First-principles data

## the reaction CH3NH2* → CH3NH* + H* on Co/Si-terminated CoSi(100)
RPBE//rev-vdW-DF2 results
remark: not checked against measurements
surface reaction energy ΔE, each adsorbate in its own cell: 0.19 eV

## surface reaction Rh(CH3)(PF3)2* + H* ⟶ Rh(PF3)2* + CH4* on the Rh(111) slab
RPBE//rev-vdW-DF2 results
activation energy relative to the separately adsorbed reactants: 0.58 eV